Simulation summary

crystal  symmetry  case  method  result
Mo3S7SeTa  P3m1, #156  point defect Br_S (site 3 of 7), substitution level 1/28  HSE06+D3(BJ)  substitution energy -0.21 eV
MgCu5 intermetallic  P6/mmm, #191  point defect V_Cu^{0} (12-fold site), supercell size: 36 atoms  r2SCAN meta-GGA  density of states within about 0.4 eV of the Fermi level 0.326 states/eV per atom